First-principles data

Q: What does r²SCAN+rVV10 give for rhombohedral ordered K0.75Na0.25TlBr2 in No. 166?
A: The electron mass m* in the basal (ab) plane is 0.39 m₀ and the electron m* (∥ c) is 0.64 m₀.

Task: estimate the r²SCAN+rVV10 result for triclinic rubidium indium iodide (RbInI3) in No. 2.
Answer: me* at 19° from [011] 0.55 m₀, me* at 13° from [01−1] 0.88 m₀ and effective electron mass at 2° to the a* axis 17 m₀

Task: estimate the r²SCAN+rVV10 result for monoclinic Cs2PuI4Br2 in No. 12.
Answer: electron m* (∥ c) 5.6 m₀

Q: What does DFT (r2SCAN) give for Sb2O3 in Pccn?
A: The effective mass of electrons along the crystallographic a axis is 0.54 m₀, the conduction-band effective mass along b is 0.55 m₀ and the electron m* (∥ c) is 0.65 m₀.

Q: What does DFT (r2SCAN) give for trigonal potassium plutonium vanadium oxide (K3PuV2O8) in No. 164?
A: The electron mass m* in the basal (ab) plane is 1.3 m₀ and the electron m* (∥ c) is 5.4 m₀.

Task: estimate the r²SCAN+U result for tetragonal cesium cerium tantalum oxide (CsCeTa2O7) in No. 123.
Answer: electron mass m* in the basal (ab) plane 0.38 m₀

Task: estimate the r²SCAN+U result for double perovskite Ca2CoTeO6.
Answer: conduction-band effective mass along b 0.49 m₀, effective electron mass at 16° to the c direction 0.58 m₀ and effective electron mass at 16° to the a* axis 0.59 m₀

Task: estimate the r²SCAN+rVV10 result for monoclinic potassium protactinium bromide (KPaBr5) in No. 15.
Answer: electron m* (∥ c) 7.0 m₀

Task: estimate the r²SCAN+rVV10 result for orthorhombic cesium mercury aluminum selenide (CsHg2AlSe4) in No. 23.
Answer: effective mass of electrons along the crystallographic a axis 0.19 m₀, conduction-band effective mass along b 0.30 m₀ and electron m* (∥ c) 0.42 m₀

Task: estimate the r²SCAN+rVV10 result for monoclinic cadmium tin chloride (CdSn2Cl6) in No. 12.
Answer: conduction-band effective mass along b 0.49 m₀, effective electron mass at 18° to the c direction 0.56 m₀ and effective electron mass at 18° to the a* axis 1.4 m₀

Q: What does r²SCAN+rVV10 give for orthorhombic barium lanthanum copper sulfide (BaLaCuS3) in No. 62?
A: The conduction-band effective mass along b is 0.41 m₀, the effective mass of electrons along the crystallographic a axis is 0.95 m₀ and the electron m* (∥ c) is 0.96 m₀.

Q: What does DFT (r2SCAN) give for trigonal Sr6N3BrF2 in No. 164?
A: The electron mass m* in the basal (ab) plane is 0.39 m₀ and the electron m* (∥ c) is 0.50 m₀.

Task: estimate the r²SCAN+U result for MgMnTi(PO4)3 in Cc.
Answer: effective electron mass at 3° to the a* axis 0.96 m₀, effective electron mass at 3° to the c direction 6.3 m₀ and conduction-band effective mass along b 8.4 m₀

Task: estimate the r²SCAN+rVV10 result for Rb2HfSe3 in Cmcm.
Answer: electron m* (∥ c) 0.23 m₀, effective mass of electrons along the crystallographic a axis 2.3 m₀ and conduction-band effective mass along b 8.0 m₀

Task: estimate the r²SCAN+rVV10 result for hexagonal BaSrAsH in No. 186.
Answer: electron mass m* in the basal (ab) plane 1.3 m₀ and electron m* (∥ c) 4.8 m₀

Q: What does r²SCAN+U+rVV10 give for monoclinic rubidium thallium chromium chloride (RbTl2CrCl6) in No. 14?
A: The conduction-band effective mass along b is 3.1 m₀, the effective electron mass at 19° to the a* axis is 4.3 m₀ and the effective electron mass at 19° to the c direction is 5.9 m₀.